Simulation summary

formula	space group	method	mean surface energy of the equilibrium shape, from slabs that a learned potential relaxed and DFT didn't [J/m²]	share of the equilibrium shape on its main form of face, from slabs that a learned potential relaxed and DFT didn't [%]	flatness of the equilibrium shape, from slabs that a learned potential relaxed and DFT didn't	elongation of the equilibrium shape, from slabs that a learned potential relaxed and DFT didn't	sphericity of the equilibrium shape, from slabs that a learned potential relaxed and DFT didn't
ZrTiPd	P4/nmm	a learned potential, on slabs that it relaxed and DFT didn't	2.10	39.4	1.07	1	0.96